{"formula": "Cd3MgSeTe3", "sg": "P3m1", "xc": "HSEsol", "onset of strong absorption (10 per μm) [eV]": 2.869, "reflectance at 589 nm [%]": 21.64, "refractive index at 589 nm": 2.733, "extinction coefficient at 589 nm": 0.126, "refractive index at 193 nm": 1.762, "extinction coefficient at 193 nm": 2.167}
{"formula": "Ga2Mn2Si", "sg": "P-3m1", "case": "spins ferromagnetic", "xc": "DFT (PBEsol)", "volume [Å³ per atom]": 13.9}
{"formula": "Cd4SSeTe2", "sg": "P-4m2", "xc": "Stillinger-Weber (force field)", "lowest optical phonon at the zone centre (negative if imaginary) [cm⁻¹]": 55.15}
{"formula": "BaLi2O4Si", "sg": "I-42m", "case": "+1% biaxial strain in the (100) plane", "xc": "r2SCAN meta-GGA", "onset of strong absorption (10 per μm) [eV]": 6.656, "reflectance at 589 nm [%]": 7.507, "refractive index at 589 nm": 1.755, "extinction coefficient at 589 nm": 0.000, "refractive index at 193 nm": 2.179, "extinction coefficient at 193 nm": 0.087}
{"formula": "Ga3Mg3Ni2Pd", "sg": "P-6", "case": "+2% uniaxial strain along [11-20], other dimensions held", "xc": "DFT (PBEsol)", "density of states within about 0.2 eV of the Fermi level [states/eV per atom]": 0.453, "uniaxial stress, positive in tension [GPa]": 3.286}
{"formula": "Al2CuInO5", "sg": "P3m1", "case": "on the lattice of Sc2CuInO5", "xc": "rev-vdW-DF2", "remark": "doubtful", "spin polarisation near the Fermi level [%]": -30.90}
{"formula": "Sr2SnH8", "sg": "C2/m", "xc": "DD-r2SCANH", "calculated smallest direct gap [eV]": 4.465}
{"formula": "C13H12Cl2N2OZn", "sg": "P-1", "case": "at 2 GPa", "xc": "MS0", "mean electron mass [electron masses]": 4.79}
{"formula": "Zr2FeRh", "sg": "Fm-3m", "xc": "r2SCAN meta-GGA", "net moment [μB per atom]": 0.27}
{"formula": "Co4Cu3", "sg": "I4/mmm", "case": "-2% uniaxial strain along [100]", "xc": "HSE06 hybrid DFT", "remark": "doubtful: the cells may be in different spin or electronic states, so their differences needn't come from the stated change", "net moment [μB per atom]": 1.07}
{"formula": "Cl2HK", "sg": "I4/mcm", "xc": "DD-PBE0", "calculated band gap [eV]": 8.79}
{"formula": "HfIrNiSi2", "sg": "Cccm", "xc": "DFT-LDA", "calculated band gap [eV]": 0.00}
{"formula": "CrMn4Nb5", "sg": "P4/mmm", "case": "-4.5% biaxial strain in the (001) plane", "xc": "PET-OMat-S (machine-learned potential)", "volume [Å³ per atom]": 13.8}
{"formula": "AgCaGe", "sg": "P63/mmc", "xc": "r2SCAN meta-GGA", "density of states within about 0.2 eV of the Fermi level [states/eV per atom]": 0.501}
{"formula": "Mg3In2Ga3", "sg": "Immm", "xc": "PET-OMAD-S (machine-learned potential)", "energy of formation [eV per atom]": -0.08}
{"formula": "Al5Ni6Si", "sg": "Cmmm", "xc": "r2SCAN meta-GGA", "remark": "without LO-TO splitting", "top optical phonon [cm⁻¹]": 378}
{"formula": "alpha-As2Te3", "sg": "C2/m", "case": "+1% uniaxial strain along [001]", "xc": "rev-vdW-DF2", "energy relative to the unstrained cell [meV/atom]": 0.307, "uniaxial stress, positive in tension [GPa]": 0.365}
{"formula": "Al4CuIr2Ni", "sg": "Amm2", "xc": "r2SCAN meta-GGA", "density [g/cm³]": 9.847, "mean distance to the nearest neighbour [Å]": 2.531, "lattice constant a [Å]": 4.225, "lattice constant b [Å]": 5.755, "lattice constant c [Å]": 8.526, "mean distance from the Ir site to its 14 nearest neighbours [Å]": 2.729}
{"formula": "AuSr4Zn3", "sg": "Pmm2", "xc": "r2SCAN meta-GGA", "volume [Å³ per atom]": 30.8}
{"formula": "Co4GeMn2Si", "sg": "P4/mmm", "xc": "DFT (PBEsol)", "net moment [μB per atom]": 1.25}
{"formula": "Ag2AlO4Sc", "sg": "P2/m", "xc": "HSE06 hybrid DFT", "volume [Å³ per atom]": 12.4}
{"formula": "H2O3V", "sg": "C2/c", "case": "spins ferromagnetic", "xc": "r2SCAN+D3(BJ)", "net moment [μB per atom]": 0.17}
{"formula": "C14H14N4O6", "sg": "P-1", "xc": "RS-DDH", "calculated band gap [eV]": 5.19}
{"formula": "Mo4SSe3Te4", "sg": "Cm", "case": "+2.4% shear strain between [010] and [100]", "xc": "HSE06@PBE", "calculated band gap [eV]": 1.00}
{"formula": "F2OP2Sr2Ti2", "sg": "I4/mmm", "xc": "SevenNet-0 (machine-learned potential)", "bulk modulus [GPa]": 85}
{"formula": "Au2KP", "sg": "I-42d", "case": "+1.5% biaxial strain in the (001) plane", "xc": "DFT (PBEsol)", "volume [Å³ per atom]": 30.5}
{"formula": "N5NiZr4", "sg": "I4/m", "xc": "DFT-LDA", "net moment [μB per atom]": 0.12}
{"formula": "F3In", "sg": "R-3c", "xc": "HSE06@PBE", "calculated band gap [eV]": 6.36, "lab value": "band gap = 8.2 eV"}
{"formula": "O6PdSr2Zr", "sg": "Fm-3m", "xc": "WC", "calculated smallest direct gap [eV]": 1.397}
{"formula": "C15 Co2Sc", "case": "spins ferromagnetic", "xc": "DFT (PBEsol)", "lattice constant a [Å]": 6.789, "density [g/cm³]": 6.912, "mean distance to the nearest neighbour [Å]": 2.538, "lab value": "Co2Sc (C15 Cu2Mg type, Fd-3m): a = 6.921 Å"}
{"formula": "RhTa", "sg": "R-3m", "xc": "r2SCAN-L", "remark": "doubtful: it includes the strain energy of another functional's geometry", "energy relative to the Pmma structure [meV/atom]": 259.1}
{"formula": "CsCl-type CaHg", "xc": "r2SCAN meta-GGA", "volume [Å³ per atom]": 26.5}